r2SCAN+rVV10 run on clean W(110) surface, O atom (bonded to N, and to W of the surface) of intact adsorbed NO, coverage 0.88 per nm² (remark: at best metastable, as a reacted form is lower) finished: r(O-N) = 1.44 angstrom, interatomic distance of the O-W bond (adsorbate to substrate) = 1.96 angstrom, z coordinate relative to the highest non-hydrogen atom of the slab without adsorbate = 2.0 angstrom